Formula; Theory; Remark; Result
a-Si0.78Zr0.22O1.24N0.51; r2SCAN with HSE06's shift; a learned potential made the glass; "computed E_g (Tauc) 4.03 eV; refractive index at 633 nm 1.819"
amorphous Ta2O5-doped SiO2 (5.8 mol% Ta2O5); a learned potential; -; "density 2.734 g/cm^3; number density 64.70 atoms/nm³; cation coordination number (average) 4.114"
amorphous Ta2O5/Al2O3-doped HfO2 (9.6 mol% Ta2O5 and 3.4 mol% Al2O3); r2SCAN+rVV10; a learned potential made the glass; "density 8.980 g/cm^3; Young's modulus 136 GPa; avg. CN of cations 6.33; mean nearest-neighbour bond distance 2.075 Å; formation energy per atom -3.57 eV per atom"
a-Al2O3-ZrO2-HfO2 (molar ratio 31.6:39.5:28.9); r²SCAN; a learned potential made the glass; ε(0) 15.9